Simulation summary

| Crystal | Space group | System | Theory | Remark | Result |
|---|---|---|---|---|---|
| WSeS | P-6m2 | - | r2SCAN+rVV10 | - | magnetic moment per atom 0.00 μB/atom |
| monoclinic Zn4In5RhV2O18 | No. 12 | - | DFT-r2SCAN | - | compression modulus 177 GPa |
| cubic ScHS | No. 198 | - | DFT-r2SCAN | - | magnetic moment per atom 0.00 μB/atom |
| monoclinic GdCr2SbO6 | No. 7 | - | DFT-r2SCAN | - | maximum local magnetic moment 6.87 Bohr magnetons; μ_0M_s 0.72 T; energy by which FM order is favored over the best competing order -33 meV per magnetic atom |
| rhombohedral Sr4Mg2B3C9O15N9 | No. 146 | - | DFT-HSE06 | - | average volume per atom 10.8 Å³ per atom |
| HfSnSe3 | Pnma | - | r2SCAN+rVV10 | - | calculated energy gap 1.01 eV |
| BaLaZnTl | F-43m | - | DFT-r2SCAN | - | mass density 6.95 g/cm³; E_coh 2.70 eV per atom; density of states at the Fermi energy 0.537 per eV per atom |
| NaLiMgAlBTe5 | C2221 | - | B3LYP | without LO-TO splitting | highest-frequency Γ mode without LO–TO splitting 509 cm⁻¹ |
| tetragonal ScNi2B2C (scandium nickel borocarbide) | No. 139 | spin-orbit: if heavy | r2SCAN with the coupling to phonons | - | Sommerfeld coefficient γ (r2SCAN, SOC-corrected where applicable) 19.16 mJ/(mol K²) |
| monoclinic ordered W0.5Mo0.5O3 | No. 7 | - | r2SCAN+U | - | formation energy from the elements -2.03 eV per atom |
| trigonal Hf2Ta | No. 164 | - | DFT-r2SCAN | - | mass density 14.47 g/cm³; ΔE vs. competing phases 182 meV atom⁻¹; E_coh 6.72 eV per atom; density of states at the Fermi energy 1.55 per eV per atom |
| tetragonal ZnBeTe2 | No. 122 | - | MPB, on r2SCAN with the gap of HSE06 | - | smallest distance between the centers of two waveguides for 633 nm light 594 nm |